First-principles data

Within r2SCAN on HSE06 geometries, Zn replacing Al adjacent to H at an interstitial site (Zn_Al–H_i) in alpha-alumina (charge +1, spin 1/2, about C1 symmetry, nucleus: Al with 6 O at 1.84 to 1.95 Å, 1.93 Å from the atom with the most spin) (remark: the isotropic part lacks core polarization) is found to have an isotropic ²⁷Al hyperfine coupling a of -14.2 MHz and an axial ²⁷Al hyperfine coupling b (A∥ = a + 2b) of 0.71 MHz. Within HSE06, a Ge monovacancy near the interface between Al2O3 and Ge(001) (4-fold Ge-coordinated site in Ge, 7.6 Å away from interface 1, where the upper Ge(001) face meets Al2O3) (remark: one site in one model; a nearby site is lower; a lower state of another sort isn't counted; not converged with the cell's size; this method missed its lab check) is found to have an effective correlation energy U (charge -2) of 0.51 eV. An O atom (bonded to 1 In and 2 Ga at 1.84 to 2.14 Å) in amorphous In-Ga-Zn-O (In:Ga:Zn = 1:4:1) (melt-quench model no. 4, without defects) was studied in LAK on r2SCAN geometries (remark: such values missed their lab check; a learned potential made the glass), where its quadrupole coupling C_Q of ¹⁷O equals 3.02 MHz. Within RPBE, a single Ru adatom at an A step (with a square microfacet), with W in every third site of its edge, of Ru(0001) (remark: the same calculation in r2SCAN+rVV10 missed its lab check on barriers; the added element's arrangement is assumed) is found to have a hopping barrier on the upper terrace of 0.647 eV, a hopping barrier along the step's foot of 1.242 eV, a barrier for descending the step by a hop, from its upper edge of 0.847 eV, a Ehrlich-Schwoebel barrier by a hop (descent saddle less terrace saddle) of -0.029 eV, a barrier for descending the step by exchange, from its upper edge of 0.670 eV and a Ehrlich-Schwoebel barrier by exchange (descent saddle less terrace saddle) of -0.206 eV. S replacing N adjacent to Zr replacing Al (S_N–Zr_Al) in aluminum nitride (AlN) (charge -1, spin 1/2, about C1 symmetry, nucleus: Zr with 4 N at 2.13 to 2.50 Å and 1 S at 2.42 Å, part of the defect and with the most spin) was studied in PBEsol on HSE06 geometries (remark: hardly checked against measurements for such a metal; the ground state is unsure; much of the isotropic part may be the PAW potential's error; the isotropic part is numerically unsure by about 3 MHz; the orbital term is left out, and may be large; the isotropic part lacks core polarization), where its isotropic ⁹¹Zr hyperfine coupling a equals 44.6 MHz. An O atom (bonded to 3 In at 2.10 to 2.18 Å) in amorphous InZnO_x (In/Zn = 2/1) (melt-quench model no. 8, without defects) was studied in LAK on r2SCAN geometries (remark: such values missed their lab check; a learned potential made the glass), where its quadrupole coupling C_Q of ¹⁷O equals 4.12 MHz. Within DD-r2SCAN + one-dimensional multiphonon theory with HSE06 coupling, N replacing O adjacent to an O vacancy (N_O–V_O) in monoclinic hafnium oxide (P2_1/c, no. 14) (first O site 4-coordinate by Hf, mean 2.20 Å, second O site 3-coordinate by Hf, mean 2.08 Å, spin-only moments 0 μB (charge +1) and 1 μB (charge 0)) (remark: other routes probably dominate; such values missed their lab check badly, and real capture can be far faster) is found to have a direct multiphonon capture cross-section at 300 K (electron capture at charge +1) of 3.6e-17 cm². A Zn atom (bonded to 4 O; 3.88 Å from the defect) at an O vacancy with one H 2.2 Å away (charge -1; as H on metal; the missing O was bonded to 2 Ga and 1 Zn; the metals nearest to the vacant site are Ga at 1.6 Å, Ga at 1.6 Å, Zn at 2.1 Å, Ga at 3.2 Å and Zn at 3.4 Å) in amorphous InGaZnO4 (cooled at 3 K/ps) was studied in r2SCAN (remark: not checked against measurements; a learned potential made the glass; metals trap two of the electrons, and in HSE06 such forms are almost never as stable as charge +1; without the cell's charged background, about 0.2 eV higher per unit of positive charge; with the core hole its sign may differ), where its initial-state Zn 1s binding-energy shift (relative to its element's mean in the defect-free film) equals -0.56 eV and its initial-state Zn 1s binding-energy shift (relative to the same atom without the defect) equals -0.19 eV. B on Si's site next to C on Si's site in 3C-SiC (F-43m) (3C polytype, charge 0, spin 1/2, about Cs symmetry, nucleus: C with 1 C at 1.68 Å and 3 Si at 1.92 to 1.93 Å, 2.55 Å from the atom with the most spin) was studied in PBEsol on HSE06 geometries, where its isotropic ¹³C hyperfine coupling a equals 39.6 MHz, its axial ¹³C hyperfine coupling b (A∥ = a + 2b) equals 5.61 MHz and its net spin on the atom (in its Voronoi cell) equals 0.054 electrons. Within rev-vdW-DF2, Pt(CH2CHCH2)2* scission to Pt(CH2CHCH2)(CH2CHCH)* + H* on Si-terminated PtSi (011) (axis convention b < a < c) precovered by 5.7 Cl nm⁻² (supercell area of 1.58 nm²) (remark: the layer rearranges into a higher form than its reference, and a lower one may exist; the barrier may be too low, as DFT didn't follow the whole path) is found to have a C-H distance in the transition state (breaking bond) of 1.62 Å, a magnitude of the transition state's imaginary frequency (rigid slab) of 582 cm-1, a net Bader charge on the adsorbate in the transition state of -1.23 e and a zero-point correction to the forward barrier of -0.17 eV. Within r2SCAN, F at an interstitial site (F_i) in ordered ZnSe0.25S0.75 (P-43m, no. 215) (alloy with an ordered atomic arrangement) is found to have a Bader charge of the F atom (defect charge +1) of -0.78 e and a Bader charge of the F atom (defect charge -1) of -0.82 e. Within TASK, an Al vacancy close to the Si3N4/Al0.25Ga0.75N interface for the two polar orientations of Al0.25Ga0.75N (interface 1, metal-polar (0001) surface of Al0.25Ga0.75N adjoining Si3N4: site 5.8 Å within Al0.25Ga0.75N, bonded to 4 N) (remark: one site in one model; not converged with the cell's size; the same calculation in HSE06 missed its lab check) is found to have an effective correlation energy U (charge -2) of 0.51 eV.